DFT results

1. rhombohedral RbNaO (R-3m): DFT (PBEsol) (remark: doubtful: it relaxed to a cell whose proportions differ from the given one's by over 8%) bulk modulus B0 7 GPa
2. ZrFe4Au (F-43m): MACE-MPA-0 (machine-learned potential) bulk modulus B0 176 GPa
3. rhombohedral IrCuAl4 (R-3m): MACE-MPA-0 (machine-learned potential) bulk modulus B0 107 GPa
4. rhombohedral FeNiF6 (R-3): DFT (PBEsol) bulk modulus B0 32 GPa
5. tetragonal BaScAl (I4/mmm): DFT (PBEsol) bulk modulus B0 31 GPa
6. rhombohedral CaAgZn2 (R-3m): PET-OMat-S (machine-learned potential) bulk modulus B0 38 GPa
7. trigonal BaSrPt2As2 (P-3m1): MACE-MPA-0 (machine-learned potential) bulk modulus B0 70 GPa
8. PbAl2HfSe6 (R-3): MACE-MPA-0+D3(BJ) (machine-learned potential) bulk modulus B0 42 GPa
9. tetragonal Sr2AlO4 (I4/mmm): HSE06 hybrid DFT bulk modulus B0 119 GPa
10. monoclinic Sn2Ge3Si3 (Cm): GFN1-xTB (tight binding) bulk modulus B0 74 GPa
11. cubic ScAu5 (F-43m): DFT (PBEsol) bulk modulus B0 150 GPa
12. tetragonal BaPt2Cu4 (I4/mmm): DFT (PBEsol) bulk modulus B0 132 GPa
13. Sc3Ti2GaCo6 (Immm): DFT (PBEsol) bulk modulus B0 153 GPa
14. tetragonal BaMg2Zn2 (I4/mmm): DFT (PBEsol) bulk modulus B0 36 GPa
15. rhombohedral Sc6AlN7 (R-3): PET-OMat-S (machine-learned potential) bulk modulus B0 198 GPa
16. triclinic Na2TlBiI3Br3 (P1): PET-OMat-S (machine-learned potential) bulk modulus B0 11 GPa